DFT results

According to r2SCAN+rVV10 with HSE06 band edges, O_As in tetragonal MgBeSn₂As₄ (I-4, #82) has a number of singly occupied orbitals in the +1 charge state of 0.00, a number of singly occupied orbitals in the 0 charge state of 1 and a number of singly occupied orbitals in the -1 charge state of 0.00.